Relaxed structures from a DFT study of Cu(CH3) adsorbed on Al/Cu-terminated η2-CuAl(001) (axes b < c < a)

They can include metastable forms and reference structures, such as a clean host or a free molecule. Learned potentials proposed many of the starting structures, and made any amorphous part.

A slab (Al60CCu56H3), relaxed in rev-vdW-DF2 with the first 80 atoms held:
120
Lattice="11.861 0 0 -5.7262 10.3872 0 0 0 27.5" pbc="T T F"
Al 3.222 1.439 6
Cu 5.719 1.651 6.026
Al -0.295 3.516 6
Cu 2.202 3.728 6.026
Al 8.048 5.594 6
Cu -1.315 5.806 6.026
Al 4.531 7.671 6
Cu 7.028 7.883 6.026
Al 1.013 9.749 6
Cu 3.511 9.961 6.026
Al 8.217 1.863 6.053
Al 4.699 3.94 6.053
Al 1.182 6.018 6.053
Al -2.335 8.095 6.053
Al 6.008 10.173 6.053
Cu 1.074 1.818 7.314
Cu 9.417 3.895 7.314
Cu 5.9 5.973 7.314
Cu 2.382 8.05 7.314
Cu -1.135 10.128 7.314
Cu 10.333 1.429 7.399
Cu 6.815 3.507 7.399
Cu 3.298 5.584 7.399
Cu -0.219 7.662 7.399
Cu -3.737 9.739 7.399
Al 5.745 1.694 8.638
Al 2.228 3.772 8.638
Al -1.29 5.849 8.638
Al 7.054 7.926 8.638
Al 3.536 10.004 8.638
Al 2.954 0.985 8.86
Al -0.563 3.063 8.86
Al 7.78 5.14 8.86
Al 4.263 7.217 8.86
Al 0.745 9.295 8.86
Al 0.163 0.276 9.083
Al 8.507 2.353 9.083
Al 4.989 4.431 9.083
Al 1.472 6.508 9.083
Al -2.046 8.586 9.083
Cu 7.436 0.541 10.321
Cu 3.919 2.618 10.321
Cu 0.401 4.696 10.321
Cu -3.116 6.773 10.321
Cu 5.227 8.851 10.321
Cu 4.834 0.152 10.406
Cu 1.317 2.229 10.406
Cu -2.201 4.307 10.406
Cu 6.143 6.384 10.406
Cu 2.625 8.462 10.406
Al 9.552 0.107 11.668
Cu 0.189 0.319 11.694
Al 2.686 0.531 11.72
Al 6.035 2.185 11.668
Cu 8.532 2.397 11.694
Al -0.832 2.608 11.72
Al 2.517 4.262 11.668
Cu 5.015 4.474 11.694
Al 7.512 4.686 11.72
Al -1 6.34 11.668
Cu 1.497 6.551 11.694
Al 3.995 6.763 11.72
Al -4.518 8.417 11.668
Cu -2.02 8.629 11.694
Al 0.477 8.841 11.72
Cu 7.404 0.486 12.982
Cu 3.886 2.564 12.982
Cu 0.369 4.641 12.982
Cu -3.148 6.718 12.982
Cu 5.195 8.796 12.982
Cu 4.802 0.097 13.067
Cu 1.284 2.175 13.067
Cu -2.233 4.252 13.067
Cu 6.111 6.33 13.067
Cu 2.593 8.407 13.067
Al 0.214 0.362 14.305
Al 8.557 2.44 14.305
Al 5.04 4.517 14.305
Al 1.523 6.595 14.305
Al -1.995 8.672 14.305
Al -1.254 5.916 14.525
Al 7.093 7.992 14.539
Al 3.578 10.068 14.525
Al 5.791 1.724 14.567
Al 2.232 3.826 14.567
Al -0.558 3.113 14.742
Al 7.806 5.186 14.747
Al 4.291 7.262 14.747
Al 0.787 9.324 14.742
Al 2.981 1.031 14.777
Cu 4.149 3.008 16.003
Cu 10.244 1.289 16.066
Cu 6.688 3.403 16.084
Cu 3.268 5.422 16.084
Cu -0.3 7.516 16.066
Cu -3.815 9.607 16.095
Cu 7.694 0.979 16.17
Cu 0.66 5.133 16.17
Cu -2.865 7.218 16.174
Cu 5.495 9.286 16.174
Al 0.594 1.02 17.109
Al 8.901 3.068 17.114
Al 1.906 7.199 17.114
Al -1.603 9.322 17.109
Cu -0.489 3.222 17.239
Cu 7.86 5.29 17.238
Cu 4.355 7.36 17.238
Cu 0.849 9.437 17.239
Cu 3.055 1.157 17.328
Al -1.53 5.463 17.293
Al 6.785 7.473 17.279
Al 3.314 9.607 17.293
Al 5.578 1.321 17.425
Al 1.981 3.445 17.425
Al 5.343 5.03 17.576
Cu 4.177 3.057 18.495
C 5.071 4.571 19.649
H 6.128 4.592 19.956
H 4.581 5.507 19.957
H 4.607 3.785 20.299

A slab (Al60CCu56H3), relaxed in rev-vdW-DF2 with the first 80 atoms held:
120
Lattice="11.861 0 0 -5.7262 10.3872 0 0 0 27.5" pbc="T T F"
Al 3.222 1.439 6
Cu 5.719 1.651 6.026
Al -0.295 3.516 6
Cu 2.202 3.728 6.026
Al 8.048 5.594 6
Cu -1.315 5.806 6.026
Al 4.531 7.671 6
Cu 7.028 7.883 6.026
Al 1.013 9.749 6
Cu 3.511 9.961 6.026
Al 8.217 1.863 6.053
Al 4.699 3.94 6.053
Al 1.182 6.018 6.053
Al -2.335 8.095 6.053
Al 6.008 10.173 6.053
Cu 1.074 1.818 7.314
Cu 9.417 3.895 7.314
Cu 5.9 5.973 7.314
Cu 2.382 8.05 7.314
Cu -1.135 10.128 7.314
Cu 10.333 1.429 7.399
Cu 6.815 3.507 7.399
Cu 3.298 5.584 7.399
Cu -0.219 7.662 7.399
Cu -3.737 9.739 7.399
Al 5.745 1.694 8.638
Al 2.228 3.772 8.638
Al -1.29 5.849 8.638
Al 7.054 7.926 8.638
Al 3.536 10.004 8.638
Al 2.954 0.985 8.86
Al -0.563 3.063 8.86
Al 7.78 5.14 8.86
Al 4.263 7.217 8.86
Al 0.745 9.295 8.86
Al 0.163 0.276 9.083
Al 8.507 2.353 9.083
Al 4.989 4.431 9.083
Al 1.472 6.508 9.083
Al -2.046 8.586 9.083
Cu 7.436 0.541 10.321
Cu 3.919 2.618 10.321
Cu 0.401 4.696 10.321
Cu -3.116 6.773 10.321
Cu 5.227 8.851 10.321
Cu 4.834 0.152 10.406
Cu 1.317 2.229 10.406
Cu -2.201 4.307 10.406
Cu 6.143 6.384 10.406
Cu 2.625 8.462 10.406
Al 9.552 0.107 11.668
Cu 0.189 0.319 11.694
Al 2.686 0.531 11.72
Al 6.035 2.185 11.668
Cu 8.532 2.397 11.694
Al -0.832 2.608 11.72
Al 2.517 4.262 11.668
Cu 5.015 4.474 11.694
Al 7.512 4.686 11.72
Al -1 6.34 11.668
Cu 1.497 6.551 11.694
Al 3.995 6.763 11.72
Al -4.518 8.417 11.668
Cu -2.02 8.629 11.694
Al 0.477 8.841 11.72
Cu 7.404 0.486 12.982
Cu 3.886 2.564 12.982
Cu 0.369 4.641 12.982
Cu -3.148 6.718 12.982
Cu 5.195 8.796 12.982
Cu 4.802 0.097 13.067
Cu 1.284 2.175 13.067
Cu -2.233 4.252 13.067
Cu 6.111 6.33 13.067
Cu 2.593 8.407 13.067
Al 0.214 0.362 14.305
Al 8.557 2.44 14.305
Al 5.04 4.517 14.305
Al 1.523 6.595 14.305
Al -1.995 8.672 14.305
Al -1.254 5.916 14.525
Al 7.092 7.992 14.539
Al 3.578 10.068 14.525
Al 5.79 1.724 14.568
Al 2.231 3.825 14.569
Al -0.559 3.112 14.741
Al 7.805 5.185 14.747
Al 4.291 7.262 14.747
Al 0.787 9.323 14.741
Al 2.981 1.032 14.777
Cu 4.149 3.007 16.003
Cu 10.245 1.288 16.065
Cu 6.688 3.401 16.084
Cu 3.269 5.422 16.084
Cu -0.299 7.515 16.065
Cu -3.814 9.607 16.094
Cu 7.695 0.978 16.17
Cu 0.66 5.133 16.17
Cu -2.865 7.217 16.173
Cu 5.496 9.285 16.173
Al 0.595 1.019 17.11
Al 8.901 3.067 17.114
Al 1.907 7.197 17.115
Al -1.603 9.32 17.11
Cu -0.489 3.221 17.239
Cu 7.86 5.289 17.237
Cu 4.356 7.359 17.237
Cu 0.85 9.435 17.239
Cu 3.055 1.155 17.328
Al -1.53 5.462 17.293
Al 6.786 7.472 17.279
Al 3.315 9.606 17.293
Al 5.579 1.318 17.425
Al 1.982 3.447 17.429
Al 5.343 5.029 17.578
Cu 4.179 3.05 18.492
C 5.071 4.568 19.647
H 6.128 4.59 19.955
H 4.581 5.504 19.957
H 4.607 3.783 20.297

A slab (Al60CCu56H3), relaxed in rev-vdW-DF2 with the first 80 atoms held:
120
Lattice="11.861 0 0 -5.7262 10.3872 0 0 0 27.5" pbc="T T F"
Al 3.222 1.439 6
Cu 5.719 1.651 6.026
Al -0.295 3.516 6
Cu 2.202 3.728 6.026
Al 8.048 5.594 6
Cu -1.315 5.806 6.026
Al 4.531 7.671 6
Cu 7.028 7.883 6.026
Al 1.013 9.749 6
Cu 3.511 9.961 6.026
Al 8.217 1.863 6.053
Al 4.699 3.94 6.053
Al 1.182 6.018 6.053
Al -2.335 8.095 6.053
Al 6.008 10.173 6.053
Cu 1.074 1.818 7.314
Cu 9.417 3.895 7.314
Cu 5.9 5.973 7.314
Cu 2.382 8.05 7.314
Cu -1.135 10.128 7.314
Cu 10.333 1.429 7.399
Cu 6.815 3.507 7.399
Cu 3.298 5.584 7.399
Cu -0.219 7.662 7.399
Cu -3.737 9.739 7.399
Al 5.745 1.694 8.638
Al 2.228 3.772 8.638
Al -1.29 5.849 8.638
Al 7.054 7.926 8.638
Al 3.536 10.004 8.638
Al 2.954 0.985 8.86
Al -0.563 3.063 8.86
Al 7.78 5.14 8.86
Al 4.263 7.217 8.86
Al 0.745 9.295 8.86
Al 0.163 0.276 9.083
Al 8.507 2.353 9.083
Al 4.989 4.431 9.083
Al 1.472 6.508 9.083
Al -2.046 8.586 9.083
Cu 7.436 0.541 10.321
Cu 3.919 2.618 10.321
Cu 0.401 4.696 10.321
Cu -3.116 6.773 10.321
Cu 5.227 8.851 10.321
Cu 4.834 0.152 10.406
Cu 1.317 2.229 10.406
Cu -2.201 4.307 10.406
Cu 6.143 6.384 10.406
Cu 2.625 8.462 10.406
Al 9.552 0.107 11.668
Cu 0.189 0.319 11.694
Al 2.686 0.531 11.72
Al 6.035 2.185 11.668
Cu 8.532 2.397 11.694
Al -0.832 2.608 11.72
Al 2.517 4.262 11.668
Cu 5.015 4.474 11.694
Al 7.512 4.686 11.72
Al -1 6.34 11.668
Cu 1.497 6.551 11.694
Al 3.995 6.763 11.72
Al -4.518 8.417 11.668
Cu -2.02 8.629 11.694
Al 0.477 8.841 11.72
Cu 7.404 0.486 12.982
Cu 3.886 2.564 12.982
Cu 0.369 4.641 12.982
Cu -3.148 6.718 12.982
Cu 5.195 8.796 12.982
Cu 4.802 0.097 13.067
Cu 1.284 2.175 13.067
Cu -2.233 4.252 13.067
Cu 6.111 6.33 13.067
Cu 2.593 8.407 13.067
Al 0.214 0.362 14.305
Al 8.557 2.44 14.305
Al 5.04 4.517 14.305
Al 1.523 6.595 14.305
Al -1.995 8.672 14.305
Al 2.271 3.837 14.532
Al -1.245 5.923 14.523
Al 7.089 7.994 14.534
Al 5.754 1.734 14.576
Al 3.584 10.022 14.578
Al 2.95 1.04 14.743
Al 7.834 5.191 14.749
Al 4.315 7.229 14.727
Al 0.741 9.333 14.741
Al -0.546 3.124 14.76
Cu 7.685 0.913 16.021
Cu 10.23 1.309 16.049
Cu 6.756 3.386 16.009
Cu 3.21 5.444 16.068
Cu -0.297 7.517 16.077
Cu -3.812 9.598 16.067
Cu 4.2 3.058 16.205
Cu 0.657 5.135 16.185
Cu -2.858 7.208 16.174
Cu 5.478 9.304 16.195
Al 0.588 1.001 17.092
Al 5.417 5.139 17.111
Al 1.922 7.259 17.132
Al -1.605 9.319 17.109
Cu 3.062 1.145 17.249
Cu 4.369 7.364 17.22
Cu -0.499 3.204 17.264
Al 1.994 3.383 17.302
Cu 7.866 5.283 17.251
Al -1.553 5.411 17.267
Al 6.827 7.547 17.311
Cu 0.843 9.442 17.256
Al 5.555 1.364 17.446
Al 8.835 2.962 17.361
Al 3.41 9.636 17.59
Cu 7.7 0.982 18.516
H 10.359 0.264 19.642
C 3.594 10.293 19.563
H 3.492 9.34 20.105
H 8.728 0.638 20.173
